DFT results

r²SCAN predicts that Ni4ZnAl3 [P4/mmm] has a volume of 11.7 Å³ per atom.
r²SCAN predicts that Zn7AgBa2 [P-4m2, tetragonal] has a density of states within about 0.4 eV of the Fermi level of 0.572 states/eV per atom.